DFT results

r²SCAN gives Mg in bcc W at the Σ = 3 symmetric tilt boundary, GB plane (111), rotation axis [1-10] (solute swapped for a W atom 2.9 Å from the plane of the boundary, one per 0.70 nm² of boundary area) (remark: this method missed its lab check) an energy of the segregated solute minus that of the solute on a substitutional site in bulk W of 0.21 eV.